First-principles data

Pt₅Ag₆ (C2/m, No. 12), (100) surface, 9.1 Å film
functional: MS1
remark: doubtful: it includes the strain energy of another functional's geometry
surface energy: 1.7 J/m2

Fe₅AlSi₄ (P4/mmm, No. 123), (101) surface, 8.1 Å film
functional: GGA-PBEsol
surface energy: 3.2 J/m2

Y₅GeTe₄ (I4/m, No. 87), (001) surface, 9.0 Å film
functional: HSEsol
remark: doubtful: it includes the strain energy of another functional's geometry
surface energy: 0.6 J/m2

V₂RhPt₃ (Pmm2, No. 25), (110) surface, 4.4 Å film
functional: WC
remark: doubtful: it includes the strain energy of another functional's geometry
surface energy: 2.3 J/m2

SrLaO₄ (Cm, No. 8), (010) surface, 10.1 Å film
functional: HSE
remark: doubtful: it includes the strain energy of another functional's geometry
surface energy: 0.7 J/m2

Ba₂CuZn (P6₃/mmc, No. 194), (101̄0) surface, 7.7 Å film
functional: PET-OMat-S (machine-learned potential)
surface energy: 0.4 J/m2

Ca₄AuSnN₂ (Amm2, No. 38), (010) surface, 5.2 Å film
functional: PET-MAD-S 1.6 (machine-learned potential)
surface energy: 1.2 J/m2

TiAu2Al (Fm-3m), (110) surface, 11.3 Å film
functional: r²SCAN
surface energy: 1.4 J/m2

Ba₂Pd₆AlSb (R3̄m, No. 166), (112̄0) surface, 6.8 Å film
functional: SevenNet-0 (machine-learned potential)
remark: doubtful: the cells may differ in a second way, such as a distortion that only some of them made, so their differences needn't come from the stated change
surface energy: 0.7 J/m2

ZrCrAlC (P-6m2), (11-20) surface, 6.1 Å film
functional: HSE
remark: doubtful: it includes the strain energy of another functional's geometry
surface energy: 2.1 J/m2

Cu₂HfS₃ (P2₁/m, No. 11), (010) surface, 7.3 Å film
functional: r2SCAN+D3(BJ)
surface energy: 0.7 J/m2

Ta2Nb2CN (P3m1), (11-20) surface, 9.3 Å film
functional: HISS
remark: doubtful: it includes the strain energy of another functional's geometry
surface energy: 3.5 J/m2

CsHSe (P21/m), (100) surface, 9.5 Å film
functional: DFT-LDA
remark: doubtful: it includes the strain energy of another functional's geometry
surface energy: 0.2 J/m2

SrHN (Cmcm, No. 63), (001) surface, 13.6 Å film
functional: HSE
surface energy: 0.3 J/m2

Ag2HgSiSe3Te (Cm), (010) surface, 16.7 Å film
functional: r2SCAN+SOC
remark: doubtful: it includes the strain energy of another functional's geometry
surface energy: 0.3 J/m2

Ti₄AuZnC₂ (P6̄m2, No. 187), (112̄0) surface, 6.1 Å film
functional: GGA-PBEsol
surface energy: 2.2 J/m2

TaPt (Pmma, No. 51), (110) surface, 8.7 Å film
functional: PET-OMat-S (machine-learned potential)
surface energy: 2.5 J/m2

HfNb₂TiO₈ (Cmm2, No. 35), (010) surface, 10.1 Å film
functional: MACE-MPA-0 (machine-learned potential)
surface energy: 0.7 J/m2

CePtIn (P-62m), (10-10) surface, 19.5 Å film
functional: GGA-PBEsol
surface energy: 1.5 J/m2

Y₄HfRh₅ (P4/mmm, No. 123), (110) surface, 7.0 Å film
functional: MACE-MPA-0 (machine-learned potential)
surface energy: 1.2 J/m2

Hf₂TaNbO₈ (Cmm2, No. 35), (100) surface, 10.2 Å film
functional: SevenNet-l3i5 (machine-learned potential)
remark: doubtful: a label or description may not fit the structure that was computed
surface energy: 0.7 J/m2

IrNi₂Sb₆ (P3̄1m, No. 162), (101̄0) surface, 11.5 Å film
functional: SevenNet-l3i5 (machine-learned potential)
surface energy: 0.8 J/m2

HfTaNb₂C₄ (R3m, No. 160), (112̄0) surface, 4.8 Å film
functional: r²SCAN
surface energy: 3.6 J/m2

Mg₄La₂PtAg (Amm2, No. 38), (010) surface, 6.6 Å film
functional: HSE
remark: doubtful: it includes the strain energy of another functional's geometry
surface energy: 0.9 J/m2